DFT results

* Cl6 Li2 Pd1 (P-31m): vdW-DF-cx total magnetic moment per atom 0.00 μB/atom
* Ge1 O12 Sr4 Ti3 (Im-3m): r²SCAN total magnetic moment per atom 0.00 μB/atom
* Mg2 Zr3 (P-3m1): r²SCAN total magnetic moment per atom 0.00 μB/atom
* Ba1 N8 Na2 V4 (P4mm): r²SCAN total magnetic moment per atom 0.00 μB/atom